Simulation summary

PtRh2Mg2Sc5 (space group P4/mbm, tetragonal) by r²SCAN => Im ε_inter at ħω = 0.5 eV 71, Im ε_inter at ħω = 0.75 eV 44, Im ε_inter at ħω = 1 eV 36, Im ε_inter at ħω = 1.25 eV 32, Im ε_inter at ħω = 1.5 eV 23, Im ε_inter at ħω = 2 eV 15
Al2Au3Sc (space group P6_3/mmc, hexagonal) by r²SCAN => Im ε_inter at ħω = 3 eV 13, Im ε_inter at ħω = 5 eV 5.9